At the r2SCAN+rVV10 level, SnLi$_{2}$Te$_{2}$ in P$\bar{3}$m1 shows an atomic volume of 27 Å³/atom.
At the r²SCAN level, InScN$_{2}$ in Pna2$_{1}$ shows a net magnetic moment μ of 0.0 Bohr magnetons per atom.
According to r2SCAN+rVV10, Hg$_{3}$K$_{2}$Te$_{4}$ in Ibam has a net magnetic moment μ of 0.0 Bohr magnetons per atom.
At the r2SCAN+U level, VCsO$_{2}$ in Pnma shows a net magnetic moment μ of 0.0 Bohr magnetons per atom.
According to HSE, AuOCl in R$\bar{3}$ has a theoretical band-gap energy of 2.4 eV.
At the r2SCAN+rVV10 level, Cs$_{3}$Sb$_{7}$ in P2$_{1}$ shows a formation energy from the elements of -0.3 eV per atom.
According to HSE, TeSe$_{2}$ in P$\bar{3}$m1 has a theoretical minimum direct band gap of 0.33 eV.
According to HSE, Ba2ReTcO6 in Fm-3m has a theoretical minimum direct band gap of 2.15 eV and a D$_{calc}$ of 8.34 g/cc.
According to r²SCAN, Co$_{2}$CeAsN in Cmcm has a theoretical band-gap energy of 0.0 eV.
At the DD-r2SCANH level, MgP$_{2}$O$_{6}$ in C2/c shows a minimum direct energy gap less the fundamental gap with the dielectric-dependent hybrid DD-r²SCANH of 0.16 eV.
According to r²SCAN, RuThI in P$\bar{3}$m1 has a theoretical band-gap energy of 0.0 eV.
At the r2SCAN+rVV10 level, CoTeI in Pmmn shows a D$_{calc}$ of 6.61 g/cc, a formation energy with respect to competing phases of 73 meV atom⁻¹, an atomization energy per atom of 3.13 eV per atom and a D(E$_{F}$) of 0.28 per eV per atom.
According to GGA-PBE, IrOsTa$_{2}$Sb$_{2}$ in I$\bar{4}$2d has a D$_{calc}$ of 13.52 g/cc, a formation energy with respect to competing phases of 131 meV atom⁻¹, an atomization energy per atom of 6.46 eV per atom and a D(E$_{F}$) of 0.96 per eV per atom.
At the r²SCAN level, Pr3Tm3AuBi2 in P-62m shows an atomic volume of 30 Å³/atom.
According to GGA-PBE, Ti$_{2}$HfN$_{3}$Br$_{3}$ in P2$_{1}$/m has a D$_{calc}$ of 4.59 g/cc, a formation energy with respect to competing phases of 10 meV atom⁻¹ and an atomization energy per atom of 5.57 eV per atom.
At the HSE06 (with PBE's spin-orbit coupling added) level, SbSeI in Pnma (gap: HSE06, wavelength: 589, thickness: 500) shows a theoretical E$_{g}$^dir − E$_{g}$ (with SOC) of 0.27 eV.
According to r2SCAN+rVV10, 1T-VSeS in P3m1 has a G of 23 GPa and a modulus of elasticity in tension of 58 GPa.
At the HSE level, PmKF$_{4}$ in P4/mmm (remark: 4f levels left out) shows a theoretical minimum direct band gap of 9.31 eV.
According to HSE, RbAs in P2$_{1}$/c has a theoretical band-gap energy of 1.3 eV.
According to r2SCAN+rVV10, As$_{2}$TeSe$_{2}$ in P2$_{1}$/c has an atomic volume of 28 Å³/atom.
In the lab, AgYTe2 (P-421m) shows a density of 6.45 g/cm³ (tetragonal, AgGdTe2 type, X-ray). According to HSE, AgYTe2 in P-421m has a theoretical minimum direct band gap of 1.52 eV, a D$_{calc}$ of 6.29 g/cc and a formation energy with respect to competing phases of -16 meV atom⁻¹.
According to r²SCAN, RbFeCrSe2 in I-4m2 (remark: the magnetic order is undecided) has a largest atom-resolved magnetic moment of 3.53 μB, a μ_0M_s of 0.10 T and a FM stabilisation energy against the most favourable competing order of -427 meV per magnetic atom.
At the HSEsol level, CdBrF in Pnma shows a theoretical band-gap energy of 3.7 eV.
At the r2SCAN+rVV10 level, InHg$_{2}$CuSe$_{4}$ in Cm shows a D$_{calc}$ of 7.03 g/cc, a formation energy with respect to competing phases of 31 meV atom⁻¹ and an atomization energy per atom of 2.75 eV per atom.